With optB86b-vdW, we obtain for an anti-aligned van der Waals bilayer of MgCl2 with an AbC bottom layer and a CbA top layer (registry given bottom first, anions in caps) (remark: not checked against measurements) an E_tot − E_tot(AbC AcB stacking) of 49.20 meV per unit cell and a vertical separation between the closest atomic planes of neighboring layers of 3.600 Å.

With PBE0-D3(BJ) on r2SCAN+rVV10 geometries, we obtain for the reaction Si-O + H2 → Si-H + H-O of one molecule with one Si-O bond in amorphous MgSiO3 (at one 1.63 Å bond picked as typical, with the attacked Si bonded to 4 O, and the leaving O to 1 Si and 2 Mg at angles of 117° and 125° to the bond) (remark: not checked against measurements; a learned potential made the glass; the search is unsure in glasses with a metal) an E(pre-reaction complex) − E(empty glass) − E(free molecule) of 0.30 eV.

With DFT (PBEsol), we obtain for Pca2₁ Hf0.5Zr0.5O2 with 6.25% Tb on cation sites, compensated by vacancies on 1.56% of O sites (zero pressure, one Hf15Zr15Tb2O63 SQS) an average low-frequency dielectric constant at constant strain of 24.3, a clamped static relative permittivity along a (long axis) of 21.1, a strain-clamped static dielectric constant ε_bb of 26.1 and a low-frequency dielectric constant along [001], the polar axis, at constant strain of 25.7.

Calculations on a boron interstitial defect (B_i) in V2N (P-31m) (a further low-energy site, B surrounded by 6 V and 2 N, offset 1.96 Å from the closest undisplaced V position) with r2SCAN meta-GGA yield a Bader charge on B of -1.31 e and a boron atomic volume V from Bader partitioning of 9.7 Å^3.

With r2SCAN+rVV10 on rev-vdW-DF2 geometries, we obtain for an ordered monolayer of the carboxylic acid C13H10O2 (R-COOH → RCOO* + ½ H2, R = biphenyl-4-yl) on clean (110) facet of RuAl (remark: this kind of calculation missed its lab check; r2SCAN+rVV10's magnetism here may be an artefact) a surface coverage giving the lowest energy per molecule, out of 3.19 and 3.99 of 3.99 molecules/nm².

Calculations on the gas-phase ion-pair formation e⁻ + MoO2(NH2)(iPr-amd) → MoO2(iPr-amd)⁺ + NH2⁻ + e⁻ (iPr-amd: N,N'-diisopropylacetamidinato) with B2GP-PLYP-D3(BJ)//ωB97X-D3(BJ) (remark: not checked against measurements) yield a thermodynamic threshold energy at 0 K of 9.11 eV.

With PBEsol ΔSCF on r2SCAN geometries, we obtain for an O atom (bonded to 1 B at 1.37 Å and 1 Al at 1.77 Å with an angle of 119°; bonded to the added B; 2.5 Å into the amorphous Al2O3 from the electrode's outer plane) at interstitial B (1.2 Å outside the electrode's outer plane) in a stack of Mo(110)/a-Al2O3/Mo(110) MIM structure with 6.2 added oxygen atoms per nm² (remark: atoms' shifts narrowly missed their lab check; one small model of the interface; the stack has a lower, rebuilt form; includes a wider rearrangement of the stack; atoms move off their sites; the oxide's binding energies are probably too high) an O 1s CEBE (zero at E_F, scale calibrated to one measured line) of 531.41 eV.

Calculations on Ti on Hf's site next to interstitial Li in monoclinic HfO2 (P21/c) (charge 0, spin 1/2, about C1 symmetry, nucleus: Ti with 7 O at 2.02 to 2.41 Å and 1 Li at 2.31 Å, part of the defect and with the most spin) with PBEsol on HSE06 geometries yield an atomic spin population (Voronoi partitioning) of 0.805 electrons.

Calculations on a Zn atom (bonded to 4 O; 3.53 Å from the defect) at interstitial H (charge -1; as a hydroxyl; nearest metals Zn at 2.4 Å, Zn at 2.5 Å, Ga at 2.6 Å, Ga at 2.7 Å and Zn at 2.7 Å) in amorphous Ga-Zn-O with Ga:Zn = 1:1 with HSE06 on r2SCAN geometries (remark: such values missed their lab check; a learned potential made the glass; metals trap two of the electrons; includes a lasting rearrangement of the glass) yield a ⁶⁷Zn quadrupolar coupling constant C_Q of 12.8 MHz.

Calculations on the reaction H2S(g) → S(surface) + H2(g) on Nb(110) surface carrying 13.0 adsorbed sulfur atoms per nm², with no termination before adsorption (A = 0.92 nm² per surface cell) with r2SCAN+rVV10 (remark: this method missed its lab check; a rebuilt layer, which a real surface needn't reach) yield an average ΔE of reaction over the coverage range from zero to the present coverage of -2.73 eV.

With r2SCAN meta-GGA, we obtain for P bound to a monovacancy in W (Pm-3n) (energetically most favorable W site, P adjacent to 10 W) (remark: rough, from a coarse k-mesh) a trace of the relaxation volume tensor of -2.9 Å^3.

With HSE06 ΔSCF on r2SCAN+rVV10 geometries, we obtain for an S atom (bonded to H and C, and to Al of the surface) of intact adsorbed EtSH on clean amorphous Al2O3 (adsorption density 0.90 nm⁻²) (remark: not checked against measurements; one small patch, and a learned potential made the glass; at best metastable, as a reacted form is lower) a S 2p3/2 XPS chemical shift with respect to gaseous ethanethiol (S bonded to H and C) of 1.23 eV.